Within PBEsol on HSE06 geometries, a Li atom occupying a Ga lattice site paired with a Ca atom occupying a Ga lattice site in Ga1 N1 (spin-1/2 center with charge -2, near-Cs symmetry) is found to have a N↑ − N↓ summed over all Ca atoms of 0.04 electrons, a N↑ − N↓ summed over all Ga atoms of 0.00 electrons, a N↑ − N↓ summed over all Li atoms of 0.00 electrons and a N↑ − N↓ summed over all N atoms of 0.95 electrons.
The O vacancy paired with a Ca atom occupying a Ga lattice site in monoclinic Ga2O3 (charge +3, spin 1, on the Ga site with 4 O at a mean 1.84 Å and the O site with 3 Ga at a mean 1.91 Å, about C1 symmetry) was studied in DD-PBE0 on HSE06 geometries, where its N↑ − N↓ summed over all Ca atoms equals -0.01 electrons, its N↑ − N↓ summed over all Ga atoms equals -0.04 electrons and its N↑ − N↓ summed over all O atoms equals 2.05 electrons.
A Ta atom occupying a Hf lattice site paired with a Ca atom occupying a Hf lattice site in monoclinic HfO2 (0 charge state, S = 1/2, symmetry close to C1) was studied in HSE06 (remark: this charge is never the stable one), where its N↑ − N↓ summed over all Ca atoms equals 0.01 electrons, its N↑ − N↓ summed over all Hf atoms equals -0.03 electrons, its N↑ − N↓ summed over all O atoms equals 1.01 electrons and its N↑ − N↓ summed over all Ta atoms equals 0.00 electrons.